{"compound": "an O vacancy with added H near the interface of Al2O3 on 4H-SiC(0001)", "system": "0.8 Å into the amorphous Al2O3 from interface 1, the Si face, (0001), of 4H-SiC against Al2O3", "method": "r2SCAN", "remark": "one site in one model; a lower structure may be missing; not checked against measurements", "binding energy (positive if bound) relative to interstitial H 4.6 Å into the amorphous Al2O3 (Fermi level at the VBM of 4H-SiC) [eV]": 0.92}